Calculated properties

formula  symmetry  functional  calculated band gap [eV]
D022 MoNi3  -  LDA+SOC  0.00
Ti6Nb2CN  Fm-3m  AM05  0.00